DFT results

We ran r²SCAN+rVV10 on LiTlThSe3 (Cmcm) and found that its NN Li–Se separation is 2.52 Å, its NN Th–Se separation is 2.91 Å and its NN Tl–Se separation is 3.29 Å.
When Cs2RbZrOF5 (I4mm) is calculated with r2SCAN, the NN Zr–O separation is 1.86 Å, the NN Zr–F separation is 2.07 Å, the NN Rb–F separation is 2.68 Å and the NN Cs–F separation is 3.26 Å.
When Y4Zn5Si6 (Cmc2_1) is calculated with r2SCAN, the Si–Si nearest-neighbor distance is 2.37 Å, the NN Zn–Si separation is 2.43 Å and the NN Y–Si separation is 2.87 Å.
We ran r2SCAN on Zr5Ni4P4 (I4/m) and found that its NN Ni–P separation is 2.27 Å and its NN Zr–P separation is 2.70 Å.